DFT results

We ran hybrid DFT (HSE06) on a neutral Cu-site vacancy in CuPtSb in F-43m (24-atom cell, from the pure elements) (remark: doubtful: it includes the strain energy of another functional's geometry) and found that its ΔE_f is 0.6 eV.

We ran DFT (r2SCAN) on neutral C at an interstitial site in ZrPtIn₅ in P4/mmm (28-atom cell) and found that its near-Fermi-level density of states (DOS, window half-width ≈ 0.4 eV) is 0.377 states/eV per atom.